Simulation summary

Ti solute at the Cu Σ5(310)[001] STGB (fcc), substitutional (Cu replaced), solute loading 1.24 atoms per nm² | r²SCAN + Landauer transport (remark: this method missed its lab check on pure metals' clean boundaries; what a magnetic solute adds depends strongly on the functional; the functionals differ on the solute's moment; may not be converged) | spin-up channel area-specific resistance: 0.676 fΩ m² | spin-resolved specific resistance (spin down): 0.523 fΩ m²